Relaxed structures from a DFT study of interstitial N near the interface of amorphous SiO2 on amorphous InGaZnO4

They can include metastable forms and reference structures, such as a clean host or a free molecule. Learned potentials proposed many of the starting structures, and made any amorphous part.

A periodic cell (Ga20In20NO150Si35Zn20, charge +3), relaxed in r2SCAN:
246
Lattice="11 0 0 0 11 0 0 0 26.3236" pbc="T T T"
Si 9.352 10.047 0.125
O 4.743 3.853 0.235
O 7.66 9.95 0.194
N 2.193 2.895 0.272
O 6.769 1.893 0.372
O 9.807 0.516 0.48
Zn 8.896 2.134 0.55
Zn 0.462 5.689 0.545
O 1.516 7.446 0.558
O 2.328 0.004 0.727
Ga 6.332 0.161 0.725
In 5.407 5.785 0.863
O 9.57 6.024 0.871
O 3.106 2.863 0.993
O 6.637 7.449 1.129
O 9.984 8.978 1.219
In 8.6 7.479 1.893
Ga 0.78 8.508 2.011
O 8.958 3.194 2.166
O 0.936 4.621 2.191
In 1.901 0.897 2.468
O 6.026 10.742 2.481
O 4.394 5.362 2.678
Zn 4.662 9.307 2.781
Ga 10.573 3.544 2.895
O 2.659 8.346 2.863
Zn 2.696 4.311 3.017
O 0.745 10.119 3.15
O 5.939 2.753 3.158
O 10.812 7.342 3.158
O 0.315 1.906 3.276
Zn 7.812 2.381 3.444
O 3.517 10.816 3.474
O 2.999 2.475 3.597
O 8.087 8.455 3.691
Ga 5.616 4.445 3.802
Zn 3.653 6.926 3.801
Zn 7.386 10.222 3.856
O 7.053 5.57 3.969
In 5.05 1.128 4.092
Zn 0.56 5.863 4.194
Ga 2.228 9.671 4.198
O 8.528 0.754 4.257
O 5.093 8.138 4.327
O 10.285 4.374 4.581
O 2.441 5.606 4.595
In 10.595 0.548 4.72
In 9.846 8.165 4.838
Zn 6.806 7.322 4.938
O 6.169 10.788 5.312
O 1.693 0.481 5.443
Ga 2.558 2.095 5.372
O 4.776 4.498 5.456
In 8.339 4.829 5.484
O 7.233 3.043 5.577
O 2.617 8.899 5.767
O 10.581 9.761 5.812
O 8.612 6.861 5.918
O 4.277 1.8 5.988
O 0.217 6.891 6.032
Zn 5.034 9.245 6.049
Ga 3.151 4.908 6.275
In 7.892 1.165 6.399
O 10.072 1.762 6.383
O 1.849 3.481 6.39
Zn 10.846 3.545 6.445
Ga 1.758 7.584 6.707
Ga 5.623 3.445 6.779
O 6.242 7.882 6.978
O 9.45 4.691 7.341
O 2.944 6.361 7.335
In 2.005 10.464 7.318
Ga 9.963 6.55 7.488
O 8.171 10.448 7.519
O 4.214 10.084 7.62
O 6.138 1.775 7.672
O 6.631 4.848 7.65
Zn 10.034 9.797 7.702
Ga 4.523 0.894 7.769
O 4.003 3.898 7.919
Ga 7.525 8.779 7.954
O 2.746 1.244 8.227
O 9.237 8.065 8.287
O 1.526 8.604 8.263
Zn 10.331 1.603 8.447
Zn 5.711 6.548 8.41
O 8.481 2.173 8.522
Ga 2.381 3.019 8.476
O 0.32 10.957 8.524
Ga 7.949 3.976 8.675
O 0.382 6.111 8.721
O 0.534 3.203 8.784
In 2.284 6.893 9.439
Ga 6.825 1.424 9.468
O 4.331 7.569 9.466
O 5.033 0.65 9.736
Ga 10.765 4.662 9.654
O 6.849 9.041 9.66
In 4.76 9.539 9.828
Zn 4.83 4.061 9.877
O 6.611 3.258 9.974
O 8.937 4.909 9.95
Zn 0.894 9.624 10.056
O 3.123 3.002 10.262
O 6.267 6.065 10.419
O 3.468 5.514 10.592
O 2.818 10.08 10.761
O 7.658 0.661 10.924
O 10.284 10.321 10.89
In 3.101 1.089 10.984
In 8.35 9.573 11
O 1.366 7.971 11.087
Ga 7.913 5.846 11.239
O 0.531 4.971 11.31
Ga 4.768 6.691 11.331
O 9.753 2.494 11.415
Zn 2.344 4.228 11.549
O 8.914 7.33 11.681
Ga 10.554 0.88 11.877
In 7.737 2.631 11.884
O 1.25 1.597 11.973
O 4.77 8.486 12.014
O 5.689 2.51 12.387
In 0.136 6.905 12.371
Zn 10.562 3.832 12.586
O 7.589 4.635 12.593
In 2.688 8.924 12.751
O 7.585 9.475 12.947
O 3.58 1.077 13.057
O 4.56 5.706 13.061
O 9.89 0.048 13.45
O 2.183 6.862 13.382
Si 5.076 1.502 13.541
O 2.441 4.163 13.473
Ga 5.743 9.167 13.54
O 10.188 5.491 13.594
Zn 8.505 7.868 13.611
O 5.92 0.122 13.662
O 10.398 8.389 13.71
O 1.346 10.172 13.739
Zn 7.891 0.186 13.925
In 5.941 4.232 13.902
Si 3.109 5.62 13.897
In 1.884 2.027 14
O 8.195 2.111 14.047
O 10.837 2.692 14.111
Si 10.824 9.884 14.172
O 6.586 7.659 14.351
O 4.067 9.209 14.489
O 5.051 2.535 14.766
Si 9.466 2.571 14.986
Si 9.767 5.47 15.161
O 8.642 6.657 15.371
O 9.11 4.051 15.544
O 3.462 5.664 15.468
O 6.381 5.244 15.568
Si 6.987 6.698 15.618
O 10.39 10.032 15.74
O 2.092 2.02 15.976
O 0.079 5.755 16.03
Si 4.047 9.684 16.067
O 9.76 1.571 16.209
O 5.387 10.571 16.247
O 7.904 10.818 16.347
O 2.74 10.521 16.477
Si 9.512 0.037 16.653
O 4.37 3.736 17.037
Si 3.602 5.135 17.003
O 6.653 7.414 17.015
Si 2.456 0.991 17.143
O 4.214 8.435 17.056
Si 6.523 0.196 17.19
O 6.294 1.79 17.333
Si 0.599 5.629 17.55
O 2.092 5.011 17.59
Si 4.953 2.528 17.912
Si 5.265 7.508 17.859
O 3.781 1.413 17.994
O 4.479 6.108 17.964
O 0.605 7.147 18.128
O 1.246 0.901 18.208
O 9.855 10.837 18.205
O 10.578 4.691 18.391
O 6.561 10.537 18.663
Si 10.883 0.786 19.047
O 10.104 2.195 19.216
O 5.747 8.112 19.289
O 5.363 3.103 19.375
O 2.629 8.306 19.464
Si 1.199 7.547 19.565
Si 10.352 3.719 19.659
Si 5.938 9.639 19.851
O 4.427 10.075 20.272
O 3.144 4.062 20.416
O 1.447 6.169 20.357
O 0.201 8.513 20.396
O 0.206 0.15 20.491
O 0.66 3.687 20.597
Si 4.729 3.895 20.614
O 9.126 4.28 20.586
O 5.299 5.407 20.783
Si 3.363 8.965 20.757
Si 1.8 4.737 20.962
O 6.813 9.76 21.197
Si 0.62 9.81 21.287
O 4.069 7.755 21.606
O 2.212 9.711 21.618
Si 5.054 6.517 21.93
O 4.989 3.055 21.978
Si 8.823 4.03 22.146
O 7.593 3.019 22.314
O 6.53 7.038 22.293
O 1.886 5.002 22.562
O 6.121 0.824 22.745
O 10.883 9.808 22.712
Si 6.807 10.355 22.721
Si 6.189 2.42 22.845
O 10.156 3.481 22.875
O 8.963 8.026 22.865
O 8.5 5.405 23.021
O 8.376 10.59 23.108
O 4.402 5.729 23.228
Si 7.847 6.917 23.172
Si 9.492 9.471 23.417
Si 2.944 5.243 23.731
O 6.112 9.37 23.784
O 5.989 2.879 24.39
Si 10.572 3.409 24.427
O 3.046 3.708 24.39
O 0.76 2.27 24.483
O 3.125 0.949 24.794
Si 2.32 2.336 24.77
O 2.41 6.379 24.763
O 7.527 6.922 24.779
O 9.754 9.414 25.012
O 0.001 4.833 25.106
O 9.191 3.11 25.243
O 2.761 9.168 25.218
In 8.753 5.272 25.488
In 6.213 8.475 25.598
Si 2.743 7.62 25.774
Si 3.264 10.611 25.817
Si 6.113 3.211 25.948
O 4.848 10.387 26.227
O 7.006 4.534 26.32
O 4.296 7.356 26.251

A periodic cell (Ga20In20NO150Si35Zn20, charge -1), relaxed in r2SCAN:
246
Lattice="11 0 0 0 11 0 0 0 26.3236" pbc="T T T"
Si 9.369 10.103 0.116
O 7.691 9.994 0.203
O 9.805 0.576 0.463
O 6.783 1.933 0.46
O 1.655 7.427 0.519
O 4.702 3.794 0.565
Zn 0.525 5.776 0.559
Ga 6.338 0.177 0.697
Zn 8.897 2.179 0.653
O 2.244 2.562 0.731
In 5.461 5.821 0.929
O 9.623 6.018 0.915
O 3.145 10.175 1.023
O 6.774 7.415 1.081
N 1.617 10.362 1.11
O 9.997 9.033 1.17
In 8.721 7.513 1.936
Ga 0.858 8.734 1.918
Zn 3.012 3.94 2.013
In 1.829 1.117 2.226
O 9.038 3.34 2.179
O 1.077 4.748 2.219
O 5.86 10.821 2.42
O 4.289 5.465 2.676
Zn 4.337 9.477 2.683
Ga 10.674 3.678 2.902
O 10.785 7.425 3.033
O 2.5 8.43 3.031
O 5.903 2.905 3.182
O 0.375 2.046 3.386
Zn 7.782 2.64 3.438
O 3.061 2.57 3.477
O 8.091 8.613 3.603
O 3.335 10.975 3.566
O 0.314 9.939 3.73
Zn 7.332 10.357 3.746
Ga 5.528 4.583 3.815
Zn 3.632 7.023 3.795
O 6.987 5.702 3.919
Zn 0.766 6.007 3.883
In 4.962 1.244 4.032
O 8.428 0.955 4.096
O 5.077 8.292 4.222
Ga 2.07 9.842 4.286
O 10.356 4.622 4.516
In 10.484 0.673 4.716
In 9.927 8.465 4.733
Zn 6.832 7.522 4.826
O 2.347 6.175 4.985
Ga 2.462 2.173 5.206
O 6.17 10.93 5.259
In 8.387 5.034 5.401
O 4.732 4.624 5.475
O 1.552 0.59 5.553
O 7.28 3.244 5.553
O 8.618 7.058 5.821
O 2.677 9.077 5.823
O 4.147 1.839 5.942
Zn 4.972 9.368 5.941
O 9.517 10.162 5.887
O 0.147 7.408 6.13
In 7.861 1.193 6.264
O 10 2.004 6.278
O 1.839 3.574 6.299
Zn 10.85 3.759 6.316
Ga 3.111 4.994 6.301
Ga 1.895 7.588 6.568
Ga 5.672 3.603 6.75
O 6.205 8.036 6.935
O 9.478 4.902 7.292
Ga 9.92 6.811 7.433
In 2.069 10.56 7.37
O 6.149 1.939 7.543
O 2.934 6.386 7.481
O 4.282 10.204 7.595
Ga 4.557 1.03 7.714
O 6.617 4.993 7.676
Zn 9.89 10.022 7.759
O 4.019 3.957 7.919
Ga 7.404 8.969 7.962
O 7.785 10.813 7.959
Zn 10.406 1.795 8.276
O 9.125 8.295 8.298
O 1.621 8.708 8.283
O 0.291 0.094 8.425
O 2.792 1.313 8.354
Zn 5.676 6.655 8.367
O 8.558 2.294 8.472
Ga 2.426 3.106 8.489
Ga 7.936 4.037 8.63
O 0.594 3.364 8.757
O 0.278 6.333 8.754
Ga 7.036 1.258 9.261
In 2.261 6.991 9.433
O 4.352 7.623 9.479
Ga 10.738 4.808 9.581
O 5.144 0.697 9.657
O 6.791 8.914 9.718
In 4.763 9.612 9.756
O 6.656 3.205 9.88
Zn 4.913 4.082 9.883
O 8.912 4.95 9.925
Zn 0.934 9.64 9.989
O 3.185 3.092 10.287
O 6.198 5.969 10.461
O 3.381 5.616 10.623
O 2.863 10.129 10.735
O 10.31 10.289 10.803
O 7.729 0.617 10.891
In 3.157 1.145 10.906
In 8.38 9.516 10.913
O 1.386 8.025 11.139
Ga 7.882 5.829 11.232
O 0.484 5.005 11.282
Ga 4.731 6.715 11.322
O 9.733 2.511 11.381
Zn 2.305 4.281 11.53
Ga 10.542 0.888 11.738
In 7.687 2.627 11.716
O 8.922 7.288 11.671
O 1.25 1.584 11.883
O 4.745 8.472 12.044
O 5.678 2.51 12.333
In 0.153 6.893 12.365
Zn 10.503 3.838 12.553
O 7.626 4.6 12.582
In 2.694 8.936 12.724
O 7.576 9.436 12.849
O 3.572 1.102 13.011
O 4.557 5.679 13.081
O 9.924 0.055 13.345
O 2.183 6.854 13.416
Si 5.074 1.515 13.502
O 2.413 4.154 13.459
Ga 5.755 9.171 13.511
O 5.898 0.11 13.582
Zn 7.889 0.224 13.571
O 10.241 5.486 13.643
Zn 8.514 7.871 13.578
O 10.407 8.396 13.672
O 1.369 10.185 13.738
In 1.853 1.993 13.925
In 5.96 4.175 13.875
Si 3.104 5.595 13.893
O 8.184 2.085 13.982
O 10.827 2.683 14.094
Si 10.829 9.902 14.097
O 6.616 7.707 14.392
O 4.072 9.184 14.495
O 5.079 2.491 14.766
Si 9.439 2.528 14.931
Si 9.754 5.424 15.181
O 8.649 6.624 15.393
O 9.071 4.004 15.514
O 6.362 5.245 15.525
O 3.419 5.615 15.484
Si 6.99 6.684 15.603
O 10.379 10.036 15.663
O 2.1 1.976 15.911
O 0.021 5.652 16.145
Si 4.061 9.668 16.055
O 9.711 1.544 16.186
O 5.387 10.577 16.216
O 7.91 10.729 16.441
O 2.744 10.482 16.485
Si 9.508 0 16.616
Si 3.597 5.083 17.004
O 6.657 7.352 17.034
Si 2.475 0.98 17.089
O 4.425 3.723 17.064
O 4.244 8.448 17.086
Si 6.522 0.16 17.183
O 6.334 1.758 17.342
O 2.099 4.883 17.617
Si 0.592 5.465 17.632
Si 4.986 2.486 17.904
Si 5.267 7.47 17.86
O 3.802 1.387 17.951
O 4.438 6.095 17.961
O 9.943 10.742 18.145
O 1.286 0.92 18.186
O 0.615 6.957 18.278
O 10.61 4.509 18.504
O 6.46 10.503 18.66
Si 10.95 0.663 19.025
O 10.112 2.021 19.304
O 5.762 8.044 19.303
O 5.395 3.002 19.396
O 2.671 8.071 19.587
Si 1.233 7.33 19.709
Si 10.375 3.533 19.773
Si 5.917 9.577 19.855
O 4.407 9.933 20.337
O 3.161 3.874 20.425
O 0.327 10.954 20.42
O 1.455 5.965 20.53
O 0.244 8.326 20.513
O 0.688 3.482 20.701
Si 4.748 3.757 20.653
O 9.146 4.061 20.709
O 5.273 5.285 20.819
Si 3.408 8.778 20.856
Si 1.845 4.511 21.084
O 6.837 9.774 21.154
Si 0.683 9.67 21.322
O 4.135 7.608 21.729
O 2.257 9.54 21.696
O 5.035 2.934 22.015
Si 5.098 6.34 22.034
Si 8.885 3.924 22.302
O 6.595 6.853 22.308
O 7.592 3.008 22.581
O 2.017 4.691 22.672
O 10.936 9.773 22.728
Si 6.884 10.316 22.7
O 8.994 8.021 22.822
O 6.158 0.76 22.868
Si 6.167 2.363 23.014
O 10.219 3.359 23.014
O 8.648 5.387 23.02
O 8.463 10.61 22.981
Si 7.932 6.865 23.179
O 4.48 5.508 23.31
Si 9.518 9.464 23.393
O 6.329 9.203 23.697
Si 3.018 5.028 23.884
O 5.804 2.796 24.536
Si 10.644 3.4 24.587
O 2.484 6.329 24.697
O 0.811 2.308 24.828
O 3.049 3.652 24.759
O 7.639 6.896 24.776
O 2.896 9.072 25.018
O 9.718 9.461 24.984
O 0.007 4.891 25.141
O 3.03 0.884 25.175
O 9.212 3.146 25.344
Si 2.313 2.353 25.448
In 8.766 5.25 25.59
In 6.335 8.458 25.602
Si 2.831 7.563 25.705
Si 3.462 10.421 25.751
O 5.106 10.36 25.883
Si 5.998 3.219 26.093
O 6.925 4.559 26.247
O 4.393 7.321 26.184

A periodic cell (Ga20In20NO150Si35Zn20, charge +3), relaxed in r2SCAN:
246
Lattice="11 0 0 0 11 0 0 0 26.3236" pbc="T T T"
O 6.424 4.564 0.061
O 7.618 9.97 0.056
Si 9.302 9.97 0.076
O 9.832 0.448 0.181
O 1.281 7.914 0.247
O 6.919 1.931 0.301
O 4.428 2.839 0.378
Zn 8.971 2.064 0.452
O 9.239 6.354 0.605
Ga 6.385 0.237 0.709
O 2.281 10.822 0.737
O 1.823 2.867 0.809
O 1.095 4.914 0.803
In 5.24 6.105 0.857
N 1.036 3.857 1.325
O 6.358 7.813 1.3
O 9.852 9.03 1.312
In 8.469 7.511 2.048
Ga 0.679 8.456 2.024
O 8.938 3.049 2.158
Zn 4.136 3.224 2.183
In 1.975 0.749 2.447
O 4.54 5.175 2.549
O 6.288 10.848 2.486
Zn 5.291 9.113 2.749
O 2.38 7.92 2.805
Ga 10.495 3.292 2.995
O 10.649 7.238 3.124
O 5.892 2.759 3.194
O 0.84 10.012 3.191
O 3.723 10.445 3.237
O 0.414 1.798 3.306
O 3.177 2.192 3.478
Zn 7.779 2.314 3.514
Zn 3.656 6.71 3.673
O 8.074 8.493 3.818
Ga 5.81 4.519 3.863
O 7.252 5.622 3.886
Ga 2.438 9.356 3.984
In 5.029 0.92 4.076
Zn 7.527 10.292 4.053
O 5.115 7.882 4.23
Zn 0.663 5.926 4.256
O 8.65 0.791 4.395
O 10.415 4.399 4.44
O 2.468 5.665 4.693
In 10.77 0.502 4.83
In 9.908 8.18 4.882
Zn 6.846 7.297 5.062
Ga 2.691 2.135 5.34
O 6.047 10.559 5.26
O 1.877 0.51 5.386
O 7.358 3.086 5.488
O 4.913 4.6 5.457
In 8.5 4.85 5.471
O 2.774 8.864 5.692
O 4.436 1.871 5.922
O 8.68 6.868 5.949
O 10.757 9.716 5.869
O 0.286 6.914 6.047
Zn 4.925 9.099 6.039
O 1.976 3.505 6.341
Ga 3.243 4.956 6.256
O 10.267 1.804 6.419
In 8.136 1.32 6.527
Zn 0.028 3.567 6.615
Ga 1.879 7.574 6.668
Ga 5.69 3.457 6.774
O 6.273 7.868 6.981
O 9.583 4.712 7.302
O 8.291 10.411 7.314
In 2.073 10.474 7.259
O 3.039 6.368 7.381
Ga 10.048 6.58 7.53
O 6.253 1.765 7.639
O 6.749 4.848 7.605
O 4.255 10.085 7.626
Ga 4.612 0.888 7.727
Zn 10.131 9.782 7.759
O 4.115 3.917 7.908
Ga 7.568 8.829 7.916
O 2.829 1.294 8.084
O 1.598 8.618 8.198
O 9.269 8.084 8.295
Zn 5.768 6.557 8.444
O 8.599 2.209 8.52
Ga 2.507 3.035 8.482
O 0.423 10.973 8.519
Zn 10.458 1.618 8.58
Ga 8.009 3.996 8.698
O 0.451 6.137 8.744
O 0.641 3.261 8.763
Ga 6.82 1.453 9.499
In 2.344 6.948 9.451
O 4.391 7.606 9.487
O 6.905 9.15 9.607
O 5.049 0.7 9.699
Ga 10.841 4.694 9.694
In 4.803 9.579 9.847
O 6.671 3.292 9.946
Zn 4.892 4.093 9.937
O 9.005 4.971 9.915
Zn 0.967 9.698 10.097
O 3.186 3.017 10.264
O 6.316 6.088 10.421
O 3.525 5.535 10.6
O 2.88 10.137 10.79
O 7.693 0.695 10.899
O 10.323 10.408 10.863
In 8.393 9.636 11.013
In 3.167 1.137 11.08
O 1.412 8.016 11.085
Ga 7.97 5.867 11.248
O 0.588 5.005 11.34
O 9.786 2.552 11.405
Ga 4.815 6.719 11.36
Zn 2.396 4.249 11.568
O 8.966 7.352 11.679
Ga 10.595 0.943 11.9
In 7.762 2.624 11.912
O 1.294 1.661 11.999
O 4.815 8.519 12.022
O 5.697 2.521 12.34
In 0.175 6.949 12.387
Zn 10.579 3.88 12.615
O 7.626 4.649 12.584
In 2.727 8.955 12.781
O 7.619 9.502 12.93
O 3.604 1.139 13.136
O 4.602 5.741 13.085
O 9.924 0.087 13.447
O 2.222 6.891 13.383
O 2.486 4.193 13.49
O 5.949 0.161 13.648
Si 5.128 1.563 13.562
O 10.225 5.545 13.63
Zn 8.534 7.901 13.614
Ga 5.783 9.219 13.553
O 10.434 8.428 13.717
O 1.378 10.21 13.748
Zn 7.914 0.199 13.95
In 5.995 4.253 13.939
Si 3.147 5.652 13.914
O 8.226 2.133 14.047
In 1.907 2.078 14.064
O 10.858 2.728 14.132
Si 10.853 9.926 14.174
O 6.607 7.743 14.407
O 4.084 9.249 14.494
O 5.149 2.564 14.802
Si 9.483 2.608 14.995
Si 9.77 5.513 15.188
O 8.655 6.703 15.4
O 9.105 4.088 15.541
O 3.453 5.697 15.494
O 6.386 5.309 15.587
Si 6.997 6.758 15.649
O 10.396 10.08 15.74
O 2.013 2.036 16.049
O 0.062 5.768 16.102
Si 4.048 9.728 16.07
O 9.756 1.616 16.232
O 5.379 10.632 16.24
O 7.901 10.857 16.354
O 2.733 10.547 16.492
Si 9.512 0.076 16.655
Si 3.594 5.158 17.025
O 4.369 3.765 17.063
O 6.662 7.446 17.067
O 4.227 8.486 17.066
Si 6.516 0.235 17.192
Si 2.433 1.003 17.188
O 6.299 1.824 17.384
O 2.088 5.005 17.623
Si 0.588 5.601 17.611
Si 4.94 2.55 17.931
Si 5.256 7.542 17.875
O 3.774 1.43 18.012
O 4.454 6.15 17.982
O 0.592 7.091 18.25
O 9.84 10.863 18.208
O 1.263 0.865 18.308
O 10.569 4.666 18.465
O 6.529 10.545 18.655
Si 10.867 0.768 19.093
O 10.12 2.189 19.303
O 5.697 8.14 19.326
O 5.322 3.118 19.413
O 2.576 8.376 19.496
Si 10.294 3.721 19.741
Si 1.214 7.51 19.662
Si 5.906 9.672 19.855
O 4.41 10.125 20.325
O 3.019 3.893 20.435
O 0.084 0.084 20.541
O 1.583 6.176 20.497
O 0.179 8.428 20.507
Si 4.61 3.851 20.641
O 9.008 4.242 20.627
O 0.526 3.78 20.772
O 5.055 5.404 20.826
Si 3.306 9.042 20.786
Si 1.786 4.696 21.072
O 6.828 9.832 21.179
Si 0.551 9.772 21.341
O 3.968 7.819 21.64
O 2.147 9.774 21.655
Si 4.937 6.572 21.924
O 4.914 3.037 22.014
O 6.453 7.077 22.127
Si 8.684 3.975 22.18
O 7.527 2.881 22.338
O 1.983 4.869 22.685
Si 6.728 10.322 22.727
O 10.786 9.707 22.767
O 6.055 0.788 22.852
Si 6.094 2.386 22.879
O 8.871 7.858 22.923
O 10.011 3.493 22.968
O 8.158 5.296 23.059
Si 7.633 6.857 23.153
O 4.395 5.881 23.326
O 8.273 10.419 23.291
Si 9.413 9.296 23.456
O 5.91 9.301 23.654
Si 2.921 5.457 23.838
O 5.883 2.914 24.411
Si 10.522 3.853 24.449
O 2.247 6.797 24.506
O 10.54 5.458 24.691
O 7.164 6.919 24.744
O 0.846 2.983 24.795
O 3.081 4.244 24.958
O 2.851 9.481 24.986
O 2.938 1.355 25.078
O 9.741 9.065 25.071
Si 2.351 2.844 25.37
O 9.283 3.422 25.466
In 8.278 5.25 25.516
In 6.023 8.655 25.536
Si 2.616 7.972 25.572
Zn 10.733 7.008 25.787
Si 3.24 10.872 25.794
Si 5.864 3.039 26.001
O 4.11 7.546 26.173
O 4.859 10.631 26.154

A periodic cell (Ga20In20NO150Si35Zn20, charge +2, net moment 1 μB), relaxed in r2SCAN:
246
Lattice="11 0 0 0 11 0 0 0 26.3236" pbc="T T T"
Si 9.361 9.96 0.105
O 7.684 9.935 0.185
O 6.924 1.881 0.299
O 1.626 7.77 0.326
O 9.883 0.398 0.508
O 4.816 3.633 0.487
Zn 8.99 2.037 0.607
Ga 6.397 0.193 0.741
O 2.279 10.672 0.686
O 2.19 2.689 0.751
In 5.451 5.774 0.815
O 9.496 5.662 1.143
O 6.819 7.324 1.061
O 9.939 8.799 1.142
N 10.867 5.579 1.165
Zn 3.554 3.523 1.959
Ga 0.679 8.565 2.006
In 1.784 1.008 2.137
O 0.359 4.858 2.147
In 8.584 7.427 2.148
O 8.819 3.05 2.243
O 6.208 10.936 2.519
O 4.36 5.33 2.56
O 2.234 8.197 2.962
Ga 10.34 3.505 3.068
O 0.655 10.26 3.074
O 5.827 2.861 3.179
O 10.551 7.374 3.208
Zn 5.022 9.46 3.173
O 3.514 10.721 3.225
O 0.368 2.038 3.322
O 3.065 2.373 3.445
Zn 7.651 2.376 3.576
Zn 3.473 6.858 3.586
Ga 5.593 4.583 3.81
O 8.002 8.553 3.822
O 7.097 5.635 3.943
In 4.898 1.155 3.993
Ga 2.195 9.743 4.073
Zn 7.409 10.342 4.084
O 4.998 7.902 4.228
Zn 0.496 5.951 4.276
O 8.536 0.832 4.426
In 10.668 0.602 4.708
O 10.203 4.452 4.661
O 2.318 5.938 4.815
Zn 6.731 7.358 5.003
In 9.781 8.269 4.973
O 5.749 10.533 5.076
Ga 2.553 2.197 5.247
O 1.785 0.534 5.353
O 4.78 4.623 5.455
O 7.232 3.083 5.571
In 8.258 4.925 5.611
O 2.666 8.978 5.687
O 10.742 9.82 5.824
O 4.3 1.92 5.93
O 8.535 6.954 6.015
O 0.152 6.984 6.101
Zn 4.771 9.104 6.067
Ga 3.135 5.005 6.237
O 1.873 3.553 6.311
O 10.215 1.824 6.412
In 8.089 1.356 6.548
Zn 10.879 3.645 6.505
Ga 1.827 7.582 6.576
Ga 5.574 3.441 6.737
O 6.144 7.888 6.969
O 8.187 10.354 7.111
In 1.948 10.495 7.248
O 9.458 4.766 7.389
O 2.97 6.403 7.395
O 6.157 1.733 7.644
O 6.658 4.857 7.586
Ga 9.973 6.631 7.582
Ga 4.493 0.911 7.701
Zn 10.03 9.838 7.692
O 4.165 10.106 7.656
O 4.032 3.922 7.91
Ga 7.48 8.824 7.862
O 2.716 1.296 8.104
O 1.525 8.62 8.171
O 9.192 8.15 8.335
Ga 2.412 3.053 8.448
Zn 5.684 6.555 8.412
Zn 10.413 1.668 8.531
O 8.524 2.217 8.519
O 0.31 10.982 8.527
O 0.565 3.29 8.749
Ga 7.94 4.015 8.693
O 0.361 6.172 8.792
In 2.287 6.965 9.414
Ga 6.708 1.468 9.502
O 4.343 7.612 9.483
O 6.838 9.228 9.548
O 4.945 0.726 9.72
Ga 10.77 4.699 9.692
In 4.729 9.595 9.807
O 6.587 3.311 9.932
Zn 4.8 4.089 9.885
O 8.938 4.914 9.975
Zn 0.905 9.664 10.057
O 3.098 3.023 10.243
O 6.298 6.132 10.406
O 3.483 5.543 10.579
O 2.815 10.124 10.773
O 7.635 0.707 10.869
In 8.341 9.64 10.948
O 10.286 10.364 10.893
In 3.111 1.131 11.036
O 1.381 8 11.084
O 0.54 4.989 11.338
Ga 7.924 5.868 11.259
Ga 4.78 6.725 11.324
O 9.762 2.517 11.42
Zn 2.354 4.264 11.546
O 8.948 7.338 11.669
Ga 10.568 0.908 11.901
In 7.742 2.634 11.886
O 1.26 1.636 11.998
O 4.784 8.522 12.005
O 5.692 2.512 12.341
In 0.146 6.928 12.374
Zn 10.563 3.851 12.615
O 7.59 4.643 12.591
In 2.708 8.942 12.751
O 7.596 9.504 12.88
O 3.593 1.118 13.092
O 4.583 5.739 13.059
O 2.203 6.883 13.387
O 9.918 0.069 13.47
Si 5.107 1.545 13.543
O 2.471 4.187 13.469
Ga 5.774 9.205 13.52
O 10.219 5.518 13.634
Zn 8.525 7.912 13.579
O 5.935 0.149 13.655
O 10.421 8.407 13.72
O 1.375 10.186 13.741
Zn 7.907 0.198 13.901
In 5.954 4.237 13.921
Si 3.135 5.644 13.895
In 1.906 2.069 14.031
O 8.222 2.124 14.048
O 10.858 2.713 14.141
Si 10.855 9.901 14.174
O 6.628 7.726 14.364
O 4.097 9.211 14.486
O 5.104 2.546 14.786
Si 9.48 2.585 15.001
Si 9.773 5.491 15.192
O 8.662 6.682 15.402
O 3.475 5.664 15.473
O 9.116 4.065 15.561
O 6.383 5.298 15.561
Si 7.006 6.742 15.614
O 10.436 10.05 15.749
O 2.091 2.055 16.009
O 0.068 5.754 16.104
Si 4.078 9.697 16.055
O 9.764 1.585 16.232
O 5.424 10.574 16.245
O 2.776 10.548 16.447
O 7.94 10.802 16.376
Si 9.546 0.042 16.66
Si 3.632 5.133 17.004
O 6.663 7.45 17.02
Si 2.495 1.006 17.136
O 4.42 3.748 17.061
O 4.22 8.467 17.078
Si 6.555 0.192 17.194
O 6.345 1.787 17.355
O 2.126 4.986 17.6
Si 0.629 5.587 17.599
Si 4.997 2.525 17.913
Si 5.275 7.523 17.856
O 3.826 1.411 17.989
O 4.49 6.124 17.965
O 1.314 0.866 18.231
O 0.647 7.078 18.241
O 9.905 10.821 18.209
O 10.641 4.641 18.474
O 6.564 10.528 18.669
Si 10.951 0.741 19.056
O 10.184 2.148 19.261
O 5.756 8.096 19.304
O 5.398 3.08 19.396
O 2.678 8.23 19.547
Si 10.393 3.663 19.728
Si 1.245 7.48 19.67
Si 5.957 9.623 19.855
O 3.132 4.007 20.349
O 4.456 10.043 20.323
O 0.269 0.101 20.5
O 1.482 6.14 20.536
O 0.247 8.469 20.472
Si 4.707 3.841 20.621
O 9.112 4.159 20.619
O 0.648 3.675 20.744
Si 3.411 8.921 20.821
O 5.262 5.353 20.852
Si 1.851 4.671 21.046
O 6.855 9.754 21.188
Si 0.678 9.786 21.324
O 4.116 7.724 21.694
O 2.261 9.674 21.675
O 4.906 2.992 21.993
Si 5.104 6.483 21.988
Si 8.788 3.925 22.173
O 6.598 7.006 22.258
O 7.496 3.004 22.372
O 2.095 4.824 22.649
O 10.929 9.816 22.745
Si 6.834 10.33 22.715
O 6.108 0.778 22.782
O 9.034 8.001 22.787
Si 6.097 2.375 22.884
O 10.056 3.263 22.94
O 8.515 5.35 22.981
Si 7.927 6.888 23.116
O 8.406 10.574 23.096
O 4.535 5.726 23.352
Si 9.52 9.448 23.385
Si 3.073 5.234 23.84
O 6.179 9.306 23.762
O 5.853 2.837 24.424
Si 10.622 3.476 24.432
O 2.452 6.578 24.634
O 0.914 2.578 24.739
O 10.772 5.121 24.686
O 7.653 6.944 24.738
O 3.052 4.001 24.896
O 3.055 9.328 24.961
O 9.747 9.334 24.985
O 3.196 1.207 25.089
In 8.711 5.258 25.449
Si 2.382 2.592 25.451
O 9.378 3.213 25.459
Si 2.921 7.861 25.629
In 6.306 8.491 25.601
Zn 0.795 6.223 25.81
Si 3.346 10.725 25.819
Si 6.111 3.148 25.974
O 6.941 4.555 26.17
O 4.417 7.396 26.15
O 4.932 10.468 26.245
